Calculated properties

| formula | space group | case | method | remark | result |
|---|---|---|---|---|---|
| wurtzite AlN | P63mc | B on Al's site next to Zr on Al's site, charge -1, Cs symmetry, atom: the defect's B, with 3 N as neighbours | r2SCAN meta-GGA | - | on-site force constant along the stiffest axis (all other atoms fixed) 37.1 eV/Å²; on-site force constant along the intermediate principal axis (all other atoms fixed) 25.7 eV/Å²; on-site IFC (softest axis, other atoms fixed) 12.6 eV/Å² |
| zinc-blende GaAs | F-43m | B on As's site, charge -2, Td symmetry, atom: the defect's B, with 4 Ga as neighbours | r2SCAN meta-GGA | - | on-site force constant along the stiffest axis (all other atoms fixed) 13.0 eV/Å²; on-site force constant along the intermediate principal axis (all other atoms fixed) 13.0 eV/Å²; on-site IFC (softest axis, other atoms fixed) 13.0 eV/Å² |
| 2H-MoS2 | P63/mmc | vacancy of S next to interstitial H, 2H polytype, at the measured lattice, charge +1, C3v symmetry, atom: the defect's H, with 3 Mo as neighbours | r2SCAN meta-GGA | - | on-site force constant along the stiffest axis (all other atoms fixed) 4.11 eV/Å²; on-site force constant along the intermediate principal axis (all other atoms fixed) 2.25 eV/Å²; on-site IFC (softest axis, other atoms fixed) 2.20 eV/Å²; decrease in harmonic zero-point energy on replacing hydrogen with deuterium 47 meV |
| cubic Y2O3 | - | zirconium-oxygen pair (Zr_Y–O_i), charge +1, C1 symmetry, atom: the defect's O, with 1 O, 1 Zr and 2 Y as neighbours | r2SCAN meta-GGA | - | on-site force constant along the stiffest axis (all other atoms fixed) 27.7 eV/Å²; on-site force constant along the intermediate principal axis (all other atoms fixed) 13.5 eV/Å²; on-site IFC (softest axis, other atoms fixed) 4.86 eV/Å² |
| wurtzite GaN | P6_3mc | aluminum-nitrogen pair (Al_Ga–N_i), charge +2, C1 symmetry, atom: the defect's N, with 1 N and 1 Al as neighbours | r2SCAN meta-GGA | - | on-site force constant along the stiffest axis (all other atoms fixed) 99.1 eV/Å²; on-site force constant along the intermediate principal axis (all other atoms fixed) 4.04 eV/Å²; on-site IFC (softest axis, other atoms fixed) 2.20 eV/Å² |
| α-CaF2 | - | vacancy-fluorine pair (Va_Ca–F_i), charge -1, C3v symmetry, atom: the defect's F, with 1 F as neighbours | r2SCAN meta-GGA | the structure may be metastable in r2SCAN | on-site force constant along the stiffest axis (all other atoms fixed) 31.7 eV/Å²; on-site force constant along the intermediate principal axis (all other atoms fixed) 2.18 eV/Å²; on-site IFC (softest axis, other atoms fixed) 1.86 eV/Å² |
| monoclinic ZrO2 | - | magnesium-nitrogen pair (MgZr–NO), charge +3, at a 3-fold site of O, C1 symmetry, atom: the defect's N, with 2 O and 2 Zr as neighbours | r2SCAN meta-GGA | - | on-site force constant along the stiffest axis (all other atoms fixed) 53.2 eV/Å²; on-site force constant along the intermediate principal axis (all other atoms fixed) 48.4 eV/Å²; on-site IFC (softest axis, other atoms fixed) 5.81 eV/Å² |
| zircon-type ZrSiO4 | - | vacancy-hydrogen pair (Va_Zr–H_i), charge -1, C1 symmetry, atom: the defect's O, with 1 O, 1 Si and 1 Zr as neighbours | r2SCAN meta-GGA | - | on-site force constant along the stiffest axis (all other atoms fixed) 28.1 eV/Å²; on-site force constant along the intermediate principal axis (all other atoms fixed) 21.8 eV/Å²; on-site IFC (softest axis, other atoms fixed) 5.99 eV/Å² |
| zinc-blende SiGe | F-43m | B on Si's site next to interstitial O, an ordered alloy, charge -1, C1 but nearly Cs symmetry, atom: the defect's O, with 1 Si and 1 Ge as neighbours | r2SCAN meta-GGA | the structure may be metastable in r2SCAN | on-site force constant along the stiffest axis (all other atoms fixed) 49.8 eV/Å²; on-site force constant along the intermediate principal axis (all other atoms fixed) 4.13 eV/Å²; on-site IFC (softest axis, other atoms fixed) 0.94 eV/Å² |
| ferroelectric orthorhombic HfO2 | - | aluminum-hydrogen pair (Al_Hf–H_i), charge 0, C1 symmetry, atom: the defect's H, with 1 O and 1 Hf as neighbours | r2SCAN meta-GGA | - | on-site force constant along the stiffest axis (all other atoms fixed) 41.8 eV/Å²; on-site force constant along the intermediate principal axis (all other atoms fixed) 4.29 eV/Å²; on-site IFC (softest axis, other atoms fixed) 1.37 eV/Å²; decrease in harmonic zero-point energy on replacing hydrogen with deuterium 89 meV |
| hexagonal La2O3 | P-3m1 | vacancy-hydrogen pair (Va_O–H_i), charge +1, at a 6-fold site of O, D3d symmetry, atom: the defect's H, with 6 La and 6 O as neighbours | r2SCAN meta-GGA | the H fills the vacancy | on-site force constant along the stiffest axis (all other atoms fixed) 2.23 eV/Å²; on-site force constant along the intermediate principal axis (all other atoms fixed) 1.80 eV/Å²; on-site IFC (softest axis, other atoms fixed) 1.78 eV/Å²; decrease in harmonic zero-point energy on replacing hydrogen with deuterium 39 meV |
| α-Al2O3 | R-3c | Ga on Al's site next to Si on Al's site, charge -1, C3 symmetry, atom: the defect's Si, with 6 O as neighbours | r2SCAN meta-GGA | - | on-site force constant along the stiffest axis (all other atoms fixed) 28.4 eV/Å²; on-site force constant along the intermediate principal axis (all other atoms fixed) 28.3 eV/Å²; on-site IFC (softest axis, other atoms fixed) 23.1 eV/Å² |
| 3C-GaP | - | oxygen-silicon pair (OP–SiGa), charge 0, Cs symmetry, atom: the defect's O, with 1 Si and 1 Ga as neighbours | r2SCAN meta-GGA | - | on-site force constant along the stiffest axis (all other atoms fixed) 32.5 eV/Å²; on-site force constant along the intermediate principal axis (all other atoms fixed) 4.37 eV/Å²; on-site IFC (softest axis, other atoms fixed) 2.76 eV/Å² |
| diamond-cubic Ge | - | aluminum-antimony pair (AlGe–SbGe), at the measured lattice, charge 0, C3v symmetry, atom: the defect's Al, with 3 Ge and 1 Sb as neighbours | r2SCAN meta-GGA | - | on-site force constant along the stiffest axis (all other atoms fixed) 12.2 eV/Å²; on-site force constant along the intermediate principal axis (all other atoms fixed) 12.2 eV/Å²; on-site IFC (softest axis, other atoms fixed) 9.53 eV/Å² |
| C | Fd-3m | F on C's site, charge -2, C1 symmetry, atom: the defect's F, with 1 C as neighbours | r2SCAN meta-GGA | - | on-site force constant along the stiffest axis (all other atoms fixed) 56.1 eV/Å²; on-site force constant along the intermediate principal axis (all other atoms fixed) 11.2 eV/Å²; on-site IFC (softest axis, other atoms fixed) 8.20 eV/Å² |
| tetragonal SrTiO3 | I4/mcm | Al on Ti's site next to interstitial H, charge 0, C1 but nearly Cs symmetry, atom: the defect's H, with 1 O, 1 Ti and 2 Sr as neighbours | r2SCAN meta-GGA | the perfect host has unstable modes in r2SCAN | on-site force constant along the stiffest axis (all other atoms fixed) 45.1 eV/Å²; on-site force constant along the intermediate principal axis (all other atoms fixed) 3.44 eV/Å²; on-site IFC (softest axis, other atoms fixed) 2.29 eV/Å²; decrease in harmonic zero-point energy on replacing hydrogen with deuterium 92 meV |